Simulation summary

Within RPBE+D3, CuAu-I Ga₀.₅Al₀.₅As is found to have a min. optical phonon freq. at Γ (imag. as negative) of 83.64 1/cm.
CrPO₅ (P4/n) was studied in MACE-MPA-0 (machine-learned potential) (remark: doubtful: it relaxed to a cell whose proportions differ from the given one's by over 8%), where its min. optical phonon freq. at Γ (imag. as negative) equals 96.05 1/cm.
Within DFT (PBEsol), Cd₂ZnSeTe₂ (P3m1) (-0.75% equibiaxial strain in (0001)) is found to have a min. optical phonon freq. at Γ (imag. as negative) of 28.59 1/cm.
LuVN2F2 (P-4m2) was studied in PET-MAD-S 1.6 (machine-learned potential), where its min. optical phonon freq. at Γ (imag. as negative) equals -265.1 1/cm.
Within PET-OMAD-S (machine-learned potential), ordered Cd₀.₅Hg₀.₅S₀.₅Te₀.₅ (R3m) ((0001) biaxial strain, ε_∥ = +3%, ε_⊥ = 0) is found to have a min. optical phonon freq. at Γ (imag. as negative) of 22.80 1/cm.
A sheet of NiBr₂ was studied in PW91+U, where its min. optical phonon freq. at Γ (imag. as negative) equals 91.75 1/cm.
ordered In₀.₅Ga₀.₅Sb (P3m1) was studied in r²SCAN+D3(BJ), where its min. optical phonon freq. at Γ (imag. as negative) equals 29.21 1/cm.
cubic perovskite CsCdF3 (Pm-3m) was studied in DFT (PBE), where its min. optical phonon freq. at Γ (imag. as negative) equals 74.61 1/cm and its ε_∞ (isotropic average) equals 2.592.
Within WC, Hg₃S₂Te (I-4m2) is found to have a min. optical phonon freq. at Γ (imag. as negative) of 22.17 1/cm.
zinc-blende Si₀.₅Ge₀.₅ (F-43m) (sheared by +1.12% between the [110] and [001] axes) was studied in DFT (PBEsol), where its min. optical phonon freq. at Γ (imag. as negative) equals 404.3 1/cm.
Within SevenNet-0 (machine-learned potential), Sc₂Te₂Se (I-4m2) is found to have a min. optical phonon freq. at Γ (imag. as negative) of 25.36 1/cm.
B₂NP (R3m) was studied in DFT-LDA, where its min. optical phonon freq. at Γ (imag. as negative) equals 300.9 1/cm.